Calculated properties

r2SCAN gives CoRh4Al5 (P4/mmm) an absorption of a small sphere in water (400 to 700 nm) of 18 μm²/μm³ and an absorption of a small sphere in water (700 to 1350 nm) of 6.7 μm²/μm³.

r2SCAN gives tetragonal Zn4AuPt3Sr2 (P-4m2, tetragonal) an absorption of a small sphere in water (400 to 700 nm) of 24 μm²/μm³ and an absorption of a small sphere in water (700 to 1350 nm) of 5.0 μm²/μm³.

r2SCAN predicts that orthorhombic ZnPt2Pd2 (Immm, orthorhombic) has an absorption of a small sphere in water (400 to 700 nm) of 15 μm²/μm³ and an absorption of a small sphere in water (700 to 1350 nm) of 3.0 μm²/μm³.

r2SCAN predicts that tetragonal Ag2BaSi2 (P4/nmm, tetragonal) has an absorption of a small sphere in water (400 to 700 nm) of 27 μm²/μm³ and an absorption of a small sphere in water (700 to 1350 nm) of 6.7 μm²/μm³.

r2SCAN predicts that cubic Rh2Sc (Fd-3m, cubic) has an absorption of a small sphere in water (400 to 700 nm) of 11 μm²/μm³ and an absorption of a small sphere in water (700 to 1350 nm) of 2.7 μm²/μm³.

r2SCAN gives tetragonal AlZnTiHf (P4mm, tetragonal) an absorption of a small sphere in water (400 to 700 nm) of 16 μm²/μm³ and an absorption of a small sphere in water (700 to 1350 nm) of 5.6 μm²/μm³.

r2SCAN predicts that monoclinic Au3Ag4Pt2 (C2/m, monoclinic) has an absorption of a small sphere in water (400 to 700 nm) of 22 μm²/μm³ and an absorption of a small sphere in water (700 to 1350 nm) of 4.7 μm²/μm³.

r2SCAN predicts that monoclinic IrRh5 (C2/m, monoclinic) has an absorption of a small sphere in water (400 to 700 nm) of 6.3 μm²/μm³ and an absorption of a small sphere in water (700 to 1350 nm) of 1.5 μm²/μm³.